Crystal	Space group	Theory	Remark	Result
tetragonal Ca$_{2}$Pd$_{5}$Sb$_{2}$	P4/mmm	r²SCAN	-	bare Drude plasma energy 4.85 eV; lowest principal unscreened plasma frequency 4.77 eV; position of the lowest plasmon resonance 11.58 eV; negative of the ratio of the real to the imaginary part of the permittivity at 633 nm 0.10; solar absorptivity of the opaque material 41 %; visible light transmission (VLT) through a 10 nm film 30 %
tetragonal Sc$_{2}$IrGa$_{2}$	P4/mbm	r²SCAN	-	avg. Bader charge (Sc) 1.56 e; avg. Bader charge (Ir) -1.53 e; avg. Bader charge (Ga) -0.79 e
tetragonal Fe$_{2}$Rh$_{3}$Zn	P4/mmm	r²SCAN	-	avg. Bader charge (Fe) 0.72 e; avg. Bader charge (Rh) -0.62 e; avg. Bader charge (Zn) 0.41 e
Ti4Si2CN	P-3m1	r²SCAN	-	formation energy -1.08 eV/atom
tetragonal KPdAsS$_{4}$	I4/mcm	r²SCAN+rVV10	-	conduction-band effective mass 0.64 m_e
hexagonal Y$_{3}$IrPt$_{2}$Zn$_{3}$	P$\bar{6}$2m	r²SCAN	-	Zn 3d orbital occupancy per atom 10; DOS-weighted average of E − E$_{F}$ over occupied Zn 3d states -7.30 eV
orthorhombic ScPO$_{4}$	Cmcm	r²SCAN	-	elastic stiffness constant C$_{44}$ 81.8 GPa; elastic stiffness constant C$_{55}$ 84.6 GPa; elastic stiffness constant C$_{66}$ 47.1 GPa
orthorhombic Na$_{2}$MgRhF$_{8}$	Cmmm	r²SCAN	-	m$_{e}$* (DOS) 16 m_e; N$_{c}$ at 300 K 1.6e+21 cm⁻³; separation between the lowest conduction band and the next one of the same spin 2.31 eV; energy separation to the opposite-spin conduction band minimum 2.03 eV; hole effective mass m$_{p}$* 16 m_e; m$_{h}$* (DOS) 8.5 m_e
trigonal HoErGeBr$_{2}$	P3m1	r²SCAN+rVV10 shifted to the HSE06 gap	4f levels left out	calculated onset–gap separation (E$_{onset}$ − E$_{gap}$) 0.50 eV; direct absorption edge (α = 10 μm⁻¹) 0.98 eV; direct absorption coefficient at 589 nm 29 per μm; maximum theoretical PV efficiency for a 0.5-micrometer-thick absorber (direct absorption only) 8.0 %
monoclinic YCuMgSe$_{3}$	P2$_{1}$/m	r²SCAN	-	avg. Bader charge (Y) 1.95 e; avg. Bader charge (Cu) 0.26 e; avg. Bader charge (Mg) 1.69 e; avg. Bader charge (Se) -1.30 e
tetragonal LaNiCuSn$_{2}$	P4/nmm	r²SCAN	-	avg. Bader charge (La) 1.52 e; avg. Bader charge (Ni) -0.53 e; avg. Bader charge (Cu) -0.49 e; avg. Bader charge (Sn) -0.25 e
cubic HfTiRuRh	F$\bar{4}$3m	r²SCAN	-	interband part of Im ε(ω) at a photon energy of 0.5 eV 69; interband part of Im ε(ω) at a photon energy of 0.75 eV 33; interband part of Im ε(ω) at a photon energy of 1 eV 22; interband part of Im ε(ω) at a photon energy of 1.25 eV 22; interband part of Im ε(ω) at a photon energy of 1.5 eV 22; interband part of Im ε(ω) at a photon energy of 2 eV 14